Calculated properties

Ag3Br2Cl2 (P-1), I substituting for Br, 1 in 10
functional: HSE12s
density of states within about 0.4 eV of the Fermi level: 0.268 states/eV per atom

Y2CI2, Sc_Y in a sheet, 1 out of 14
functional: DFT-HSE06
substitution energy: 0.36 eV

MgB2GeO6 (R-3), Sb substituting for Mg, 14.3% Sb
functional: DFT-HSE06
calculated widest gap near the Fermi level: 4.487 eV
calculated gap between filled and empty levels: 0.000 eV

TaNbWMo (P4mm), (110) facet, 9.0-Å-thick slab
functional: r²SCAN+SOC
work function: 4.67 eV

In4Sn4Bi3Sb (P-43m)
functional: PET-OMat-S (machine-learned potential)
bulk modulus: 34 GPa

Y4ScAs5 (I4/m)
functional: DFT-PBEsol
density of states within about 0.4 eV of the Fermi level: 0.133 states/eV per atom

LaCoSb2 (P4/nmm), (100) facet, 10.9-Å-thick slab
functional: WC
density of states within about 0.2 eV of the Fermi level: 0.633 states/eV per atom
spin polarisation near the Fermi level: 2.94 %
largest spin moment on one atom: 0.981 μB

Pb4CdSTe4 (R-3m)
functional: PET-OMAD-S (machine-learned potential)
lowest optical phonon at the zone centre (negative if imaginary): 30.80 cm⁻¹

HgPH3 (P21/m), 2D form, 1-layer
functional: r²SCAN+rVV10
electron affinity: 2.87 eV

NbFeGe (Pnma), (010) surface, 9.5 Å film
functional: DFT-r2SCAN
net moment: 0.77 μB/atom

RbCl2F (Cm), (010) facet, 4.6-Å-thick slab
functional: DFT-r2SCAN
ionization energy: 6.90 eV

ordered Sc0.875Ga0.125N (C2/m), neutral H_i, pure-element reservoirs, 32-atom supercell
functional: r²SCAN+D3(BJ)-ATM
defect formation energy: 0.89 eV

In3GaAs3Sb (Pmm2), neutral As_Sb, simulation box of 32 atoms
functional: HSE12
calculated widest gap near the Fermi level: 0.477 eV
calculated gap between filled and empty levels: 0.477 eV

V2Rh3 (Immm), (001) surface, 20.6 Å film
functional: DFT-r2SCAN
surface energy: 2.24 J/m2

Tl2Pb2Se3 (C2/m), (110) surface, 8.2 Å film
functional: DFT-PBEsol
electron affinity: 3.63 eV

Hf2Zr3N4 (P-3m1), (10-10) facet, 11.1-Å-thick slab
functional: r²SCAN+SOC
remark: doubtful: it includes the strain energy of another functional's geometry
surface energy: 2.52 J/m2

HfTiSnS6 (Cm)
functional: PET-OMat-S+D3(BJ) (machine-learned potential)
volume: 21.0 Å³/atom

TlInSe, (100)-oriented slab, around 11 Å in thickness, indices relative to the ordered structure's axes, outermost Tl exchanged for Cs
functional: DFT-r2SCAN
ionization energy: 2.12 eV

HfZr5C4N2 (C2/m)
functional: SevenNet-l3i5 (machine-learned potential)
bulk modulus: 230 GPa

BaSnS3 (P4mm)
functional: SevenNet-l3i5 (machine-learned potential)
volume: 28.2 Å³/atom

MgSn2 (P-62m), In_Mg, 1 out of 12
functional: DFT-HSE06
remark: doubtful: it includes the strain energy of another functional's geometry
substitution energy: 0.14 eV

ZrSnS2Se2, Al_Sn in a sheet, in-plane strain ε_xx = ε_yy = -0.5%, 16.7% Al
functional: DFT-PBEsol
remark: doubtful
work function: 6.18 eV

La2Rh2In3 (C2/m)
functional: DFT-PBEsol
energy of formation: -0.65 eV/atom

TiSnPt2Se8 (Cm), 2D form, number of layers: 2
functional: HSE06+D3
mean distance to the nearest neighbour: 2.521 Å
height between the outermost atoms: 9.318 Å
mean spacing of the layers: 6.165 Å

InGa5AlAs7 (R3m), neutral V_Ga (site 1 of 5), pure-element reservoirs, 42-atom supercell
functional: vdW-DF-cx
remark: doubtful: it includes the strain energy of another functional's geometry
defect formation energy: 3.19 eV

Co2Cu5 (C2/m), (100) facet, 4.1-Å-thick slab
functional: optPBE-vdW
work function: 4.81 eV

TiMoN (I41md), (110) facet, 5.9-Å-thick slab
functional: DFT (LDA)
remark: doubtful: it includes the strain energy of another functional's geometry
surface energy: 3.04 J/m2

Co4PtNi4 (I4/mmm), (110) surface, 10.6 Å film
functional: EAM (force field)
surface energy: 2.05 J/m2

ScInSe2 (R-3m), neutral Sc vacancy, 28-atom cell
functional: DFT-r2SCAN
calculated widest gap near the Fermi level: 0.505 eV
calculated gap between filled and empty levels: 0.000 eV

Co2Pd7Ni5 (P3m1), Au_Ni (site 5 of 5), 20% Au substitution
functional: DFT-PBEsol
density of states within about 0.4 eV of the Fermi level: 1.381 states/eV per atom
spin polarisation near the Fermi level: -58.55 %
net spin moment of the cell: 8.65 μB
largest spin moment on one atom: 2.031 μB

Mn2CoGe (F-43m), Al_Ge, 1 out of 8
functional: DFT-PBEsol
remark: doubtful: a reported test of magnetic order or of stability may not show what is said of it
net spin moment of the cell: 23 μB
largest spin moment on one atom: 2.637 μB

Ti2GaC MAX phase (P63/mmc), Tl_Ga, 1 out of 8
functional: r²SCAN+SOC
density of states within about 0.4 eV of the Fermi level: 0.357 states/eV per atom